First-principles data

When hexagonal Ac<sub>3</sub>AlVS<sub>7</sub> (P6<sub>3</sub>, #173) is calculated with DFT (r2SCAN), the electric field gradient V<sub>zz</sub> at V is -0.39 ×10²¹ V/m², the EFG asymmetry parameter η at the V site is 0.00, the V quadrupolar coupling constant C<sub>Q</sub> (absolute value) is 0.492 MHz and the highest V NQR frequency is 0.105 MHz.

We ran DFT (r2SCAN) on L12 LaPd<sub>3</sub> and found that its electric field gradient V<sub>zz</sub> at La is 0.00 ×10²¹ V/m².

When monoclinic FeTaSe<sub>3</sub> (P2<sub>1</sub>/m, #11) is calculated with r2SCAN+rVV10, the electric field gradient V<sub>zz</sub> at Fe is -7.81 ×10²¹ V/m², the EFG asymmetry parameter η at the Fe site is 0.22, the electric field gradient V<sub>zz</sub> at Ta is -5.36 ×10²¹ V/m², the EFG asymmetry parameter η at the Ta site is 0.00, the Ta quadrupolar coupling constant C<sub>Q</sub> (absolute value) is 411 MHz and the highest Ta NQR frequency is 88.0 MHz.

When triclinic P<sub>15</sub>H (P-1, #2) is calculated with r2SCAN+rVV10, the electric field gradient V<sub>zz</sub> at H is 1.58 ×10²¹ V/m², the EFG asymmetry parameter η at the H site is 0.06, the H quadrupolar coupling constant C<sub>Q</sub> (absolute value) is 0.109 MHz and the highest H NQR frequency is 0.084 MHz.

When SrNiAgGe (P4/nmm) is calculated with DFT (r2SCAN), the electric field gradient V<sub>zz</sub> at Sr is -3.97 ×10²¹ V/m², the EFG asymmetry parameter η at the Sr site is 0.00, the Sr quadrupolar coupling constant C<sub>Q</sub> (absolute value) is 29.3 MHz, the highest Sr NQR frequency is 4.88 MHz, the electric field gradient V<sub>zz</sub> at Ag is 11.9 ×10²¹ V/m² and the EFG asymmetry parameter η at the Ag site is 0.00.

When SrMg4Ir (Pmma) is calculated with DFT (r2SCAN), the electric field gradient V<sub>zz</sub> at Sr is 3.84 ×10²¹ V/m², the EFG asymmetry parameter η at the Sr site is 0.78, the Sr quadrupolar coupling constant C<sub>Q</sub> (absolute value) is 28.3 MHz and the highest Sr NQR frequency is 4.48 MHz.

We ran DFT (r2SCAN) on rhombohedral Sc<sub>4</sub>MgPd<sub>2</sub>Zn (R-3m, #166) and found that its electric field gradient V<sub>zz</sub> at Mg is -0.63 ×10²¹ V/m², its EFG asymmetry parameter η at the Mg site is 0.00, its Mg quadrupolar coupling constant C<sub>Q</sub> (absolute value) is 3.02 MHz, its highest Mg NQR frequency is 0.905 MHz, its electric field gradient V<sub>zz</sub> at Pd is -0.58 ×10²¹ V/m² and its EFG asymmetry parameter η at the Pd site is 0.00.

We ran DFT (r2SCAN) on Zr4CuSnC2 (No. 187) and found that its electric field gradient V<sub>zz</sub> at Cu is -2.14 ×10²¹ V/m², its EFG asymmetry parameter η at the Cu site is 0.00, its Cu quadrupolar coupling constant C<sub>Q</sub> (absolute value) is 11.4 MHz, its highest Cu NQR frequency is 5.70 MHz, its electric field gradient V<sub>zz</sub> at Sn is -31.0 ×10²¹ V/m² and its EFG asymmetry parameter η at the Sn site is 0.00.

We ran DFT (r2SCAN) on cubic Ba<sub>4</sub>LaSn<sub>3</sub>O<sub>12</sub> (Im-3m, #229) and found that its electric field gradient V<sub>zz</sub> at Ba is 4.99 ×10²¹ V/m², its EFG asymmetry parameter η at the Ba site is 0.00, its Ba quadrupolar coupling constant C<sub>Q</sub> (absolute value) is 28.5 MHz, its highest Ba NQR frequency is 14.2 MHz, its electric field gradient V<sub>zz</sub> at La is 0.00 ×10²¹ V/m² and its electric field gradient V<sub>zz</sub> at Sn is -19.5 ×10²¹ V/m².

When tetragonal Hf<sub>2</sub>TaGa<sub>2</sub> (P4/mbm, #127) is calculated with DFT (r2SCAN), the electric field gradient V<sub>zz</sub> at Hf is 1.63 ×10²¹ V/m², the EFG asymmetry parameter η at the Hf site is 0.57, the Hf quadrupolar coupling constant C<sub>Q</sub> (absolute value) is 133 MHz, the highest Hf NQR frequency is 27.5 MHz, the electric field gradient V<sub>zz</sub> at Ta is 12.7 ×10²¹ V/m² and the EFG asymmetry parameter η at the Ta site is 0.00.

When hexagonal Cu<sub>6</sub>GaGe (P-6m2, #187) is calculated with DFT (r2SCAN), the electric field gradient V<sub>zz</sub> at Ga is -0.49 ×10²¹ V/m², the EFG asymmetry parameter η at the Ga site is 0.00, the Ga quadrupolar coupling constant C<sub>Q</sub> (absolute value) is 2.04 MHz, the highest Ga NQR frequency is 1.02 MHz, the electric field gradient V<sub>zz</sub> at Ge is -1.09 ×10²¹ V/m² and the EFG asymmetry parameter η at the Ge site is 0.00.

When monoclinic RbTlSn<sub>2</sub>Br<sub>6</sub> (C2/c, #15) is calculated with r2SCAN+rVV10, the electric field gradient V<sub>zz</sub> at Sn is -13.8 ×10²¹ V/m² and the EFG asymmetry parameter η at the Sn site is 0.15.